First-principles data

## L21 MnNi2Si
DFT-r2SCAN results
density of states within about 0.2 eV of the Fermi level: 0.518 states/eV per atom
mean Fermi velocity: 5.085 10⁵ m/s
spin polarisation near the Fermi level: -25.84 %
largest spin moment on one atom: 3.529 μB